DFT results

transition-state theory on rev-vdW-DF2//r2SCAN+rVV10 run on OH-terminated amorphous SiO2 (4.1 OH nm⁻²), reaction O-H* + Ru(dmbd)(CO)3 → O-Ru(CO)3(dmbd·H)* (Ru(dmbd)(CO)3 = tricarbonyl(2,3-dimethylbutadiene)ruthenium) at a full inhibitor layer of trimethoxy(propyl)silane (bound by Si(nPr)(OMe)3 + H* → SiC5H13O2* + CH4O; 2.8 per nm²), less one molecule per cell,, supercell area 1.45 nm², p_gas = 10 Pa (remark: not checked against measurements; an unconfirmed saddle; one patch of a glass that a learned potential made; the slab has a lower form; with estimated vibrations) finished: log10 of the surface reaction rate constant relative to the adsorbed state, k in s⁻¹, T = 250 °C = -9.6
r2SCAN run on scandium trialuminide (Pm-3m, cubic), substitutional Mo on the Sc site, rich limits from the elemental reference phases or the onset of spontaneous vacancy formation, neglecting secondary compound phases (remark: not checked against measurements) finished: Mo impurity formation energy in the Al-rich limit, referenced to bulk Mo = -0.32 eV, Mo impurity formation energy in the Sc-rich limit, referenced to bulk Mo = 1.64 eV